Task: estimate the r2SCAN+rVV10 result for the reaction NiCl2(N2H4)2* → NiCl2(N2H4)2(g) at the added Ni atom (originally bonded to 3 Ni) on Ni(111) with an adatom (1.30 nm² cell) (remark: not checked against measurements; a state may be metastable; another spin state is close in energy).
Answer: desorption energy (E_des) of the etch product 3.27 eV

Task: estimate the HSE06-D3(BJ)//r2SCAN+rVV10 result for the reaction AlH2* + F* → Al vacancy + AlH2F(g) at a top Al atom (originally bonded to 6 F) on α-AlF3(01-12) at its sixfold site (1.92 nm² cell) (remark: not checked against measurements).
Answer: desorption energy (E_des) of the etch product 4.57 eV

Q: What does HSE06-D3(BJ)//r2SCAN+rVV10 give for the reaction Cu(NH3)* + Cl* → Cu vacancy + CuCl(NH3)(g) at a top Cu atom (originally bonded to 3 Cl) on CuCl(110) (1.60 nm² cell) (remark: not checked against measurements; the whole slab distorted, so it may not be the real surface)?
A: The desorption energy (E_des) of the etch product is 1.92 eV.

Q: What does RPBE//r2SCAN+rVV10 give for the reaction AlCl3(NMe3)* + 3 H* (on O) → Al vacancy holding 3 H + AlCl3(NMe3)(g) at a top Al atom (originally bonded to 3 O) on clean (0001) facet of α-Al₂O₃ (1.37 nm² cell) (remark: not checked against measurements; a state may be metastable)?
A: The desorption energy (E_des) of the etch product is 0.52 eV.

Q: What does HSE06-D3(BJ)//r2SCAN+rVV10 give for the reaction Mn(PF3)* + 2 Cl* → Mn vacancy + MnCl2(PF3)(g) at a top Mn atom (originally bonded to 5 Cl) on MnCl2(10-14) (1.58 nm² cell) (remark: not checked against measurements)?
A: The desorption energy (E_des) of the etch product is 3.15 eV.

Task: estimate the ωB97M-V//r2SCAN+rVV10 result for the reaction Hf(NH3)* + 4 F* → Hf vacancy + HfF4(NH3)(g) at a top Hf atom (originally bonded to 6 F) on amorphous HfOF₂ (1.39 nm² cell) (remark: not checked against measurements; a state may be metastable; one site of one small amorphous model).
Answer: desorption energy (E_des) of the etch product 3.36 eV

Q: What does ωB97M-V//r2SCAN+rVV10 give for the reaction Zr(N2H4)* + 4 F* → Zr vacancy + ZrF4(N2H4)(g) at a top Zr atom (originally bonded to 6 F) on (100)-oriented β-ZrF₄ surface (1.54 nm² cell) (remark: not checked against measurements; a state may be metastable)?
A: The desorption energy (E_des) of the etch product is 4.34 eV.

Task: estimate the rev-vdW-DF2//r2SCAN+rVV10 result for the reaction NiH* + Cl* → NiHCl(g) at the added Ni atom (originally bonded to 4 Cl) on NiCl₂(101̄4) with an extra NiCl₂ formula unit (1.44 nm² cell) (remark: not checked against measurements; another spin state is close in energy).
Answer: desorption energy (E_des) of the etch product 2.33 eV